compound	system	method	remark	result
Pca2₁ HfO2 with 6.25% Al on cation sites and 3.12% H on anion sites	stress-free, one Hf30Al2O62H2 SQS, homogeneous ferroelectric reversal along the tetragonal-mediated path	DFT-PBEsol	not checked against measurements; the tetragonal structure is distorted	switching barrier 69.3 meV per formula unit; energy of the reversed state relative to the start, with the dopants left in place 34.2 meV per formula unit; spontaneous polarization (half the charge switched along c) 50.1 μC/cm²
wurtzite GaN with Be on 8.33% of the cation sites and Hf on 8.33% of the cation sites	stress-free, one quasi-random Ga40Be4Hf4N48 cell, lowest unconstrained path found for polarization reversal in 48 formula units	DFT (r2SCAN)	not checked against measurements	switching barrier 95.3 meV per formula unit
Ca- and Ta-codoped o-Hf0.5Zr0.5O2 (Pca2₁), Ca at 3.12% and Ta at 6.25% of the cation sublattice	stress-free, single Zr15Hf14Ta2CaO64 special quasirandom structure, lowest-barrier path found without constraints for polarization reversal in 32 formula units	r2SCAN+rVV10	not checked against measurements	switching barrier 51.1 meV per formula unit
w-Al0.75Sc0.25N with 4.17% P on the anion sublattice	zero external stress, single Al36Sc12P2N46 SQS cell, concerted ferroelectric switching via layered hexagonal geometry	DFT (r2SCAN)	not checked against measurements	switching barrier 197.3 meV per formula unit; energy of the reversed state relative to the start, with the dopants left in place 37.4 meV per formula unit; spontaneous polarization (half the charge switched along c) 112.2 μC/cm²
wurtzite AlN with Zn on 16.7% of the cation sites and Zr on 16.7% of the cation sites	(0001) film at -1% biaxial strain, one quasi-random Al32Zn8Zr8N48 cell, uniform polarization reversal through the layered hexagonal structure	HSE06 on r2SCAN+rVV10 geometries	not checked against measurements	switching barrier 374.0 meV per formula unit
polar orthorhombic (Pca21) ZrO2 with Lu on 6.25% of the cation sites and compensating vacancies on 1.56% of the O sites	ε = 0% (biaxial), (001) film, Zr30Lu2O63 SQS supercell, uniform P reversal, spacer and polar layers trading places	DFT (LDA)	not checked against measurements	switching barrier 32.9 meV per formula unit; energy of the reversed state relative to the start, with the dopants left in place 15.1 meV per formula unit; spontaneous polarization (half the charge switched along c) 50.9 μC/cm²
polar orthorhombic (Pca21) Hf0.5Zr0.5O2 with Sr on 3.12% of the cation sites and compensating vacancies on 1.56% of the O sites	(001) film at -2% biaxial strain, one quasi-random Zr16Hf15SrO63 cell, uniform polarization reversal through the tetragonal structure	DFT-PBEsol	not checked against measurements	switching barrier 52.0 meV per formula unit; energy of the reversed state relative to the start, with the dopants left in place 32.1 meV per formula unit; spontaneous polarization (half the charge switched along c) 53.8 μC/cm²
polar orthorhombic ZrO2 (space group Pca2₁)	(101)-oriented film under +3% epitaxial (biaxial) strain, coherent switching by the shift-across (SA) path through Pbcm	DFT-PBEsol	not checked against measurements	switching barrier 179.2 meV per formula unit; spontaneous polarization (half the charge switched along c) 74.2 μC/cm²
polar orthorhombic (Pca21) Hf0.25Zr0.75O2 with Ca on 3.12% of the cation sites and compensating vacancies on 1.56% of the O sites	stress-free, one quasi-random Zr24Hf7CaO63 cell, uniform polarization reversal with the polar and spacer layers swapping roles	DFT (LDA)	not checked against measurements	switching barrier 43.4 meV per formula unit; energy of the reversed state relative to the start, with the dopants left in place 19.2 meV per formula unit; spontaneous polarization (half the charge switched along c) 51.7 μC/cm²
wurtzite AlN with Y on 33.3% of the cation sites	(0001) film at +1% biaxial strain, one quasi-random Al32Y16N48 cell, uniform polarization reversal through the layered hexagonal structure	r2SCAN+rVV10	not checked against measurements	switching barrier 282.2 meV per formula unit; energy of the reversed state relative to the start, with the dopants left in place 0.8 meV per formula unit
polar orthorhombic (Pca21) Hf0.5Zr0.5O2 with Er on 6.25% of the cation sites and compensating vacancies on 1.56% of the O sites	(001) film under +2% biaxial strain, one quasirandom Hf15Zr15Er2O63 supercell, lowest of the unconstrained polarization-reversal paths found, 32 f.u. reversed	HSE06 on r2SCAN+rVV10 geometries	not checked against measurements; the path passes a structure below both polar states; may be too low; its saddle is one of uniform reversal	switching barrier 5.5 meV per formula unit
wurtzite-type ZnS with calcium substituted on 33.3% of the cation sites	zero external stress, single Zn32Ca16S48 SQS cell, concerted ferroelectric switching via layered hexagonal geometry	DFT-PBEsol	not checked against measurements	switching barrier 143.2 meV per formula unit; energy of the reversed state relative to the start, with the dopants left in place 2.2 meV per formula unit; spontaneous polarization (half the charge switched along c) 50.7 μC/cm²